First-principles data

| formula | symmetry | theory | volume [Å³ per atom] |
|---|---|---|---|
| SiGe7 | P-43m | GFN1-xTB (tight binding) | 24.0 |